Computed values

PBEsol predicts that Mn3B10 in C2/m (remark: the magnetic order is undecided) has a magnetic moment of 0.0 μB/atom. r2SCAN gives Y2MoBe4S in R-3m (remark: the magnetic order is undecided) a magnetic moment of 0.0 μB/atom. r2SCAN predicts that Li3Lu3SnGe2 in P-62m has a magnetic moment of 0.0 μB/atom. r2SCAN+rVV10 predicts that LuBi2O4Cl in P4/mmm has a magnetic moment of 0.0 μB/atom.